RaTe (Fm3̄m), (110) facet, 12.6 Å slab / LAK / electron affinity 2.33 eV
Sc2MnNiO6 (P21/c), (010) surface, 10.7 Å film / HISS (remark: not the ground state) / electron affinity 4.21 eV
SnPdSe₄, neutral Se vacancy (V_{Se}) (next to 2 Pd and 1 Sn) in a sheet, 36 atoms/cell / rev-vdW-DF2 / electron affinity 5.24 eV
Sc₂Se₂Te (Immm), (100) facet, 7.8 Å slab / GGA-PBEsol / electron affinity 4.12 eV